{"compound": "Cd10Hg2SeSTe10", "space_group": "P1", "method": "optB88-vdW", "remark": "doubtful: it includes the strain energy of another functional's geometry", "mixing energy relative to Cd5HgSeTe5 and Cd5HgSTe5 in the Cm structure [meV per atom]": -0.278}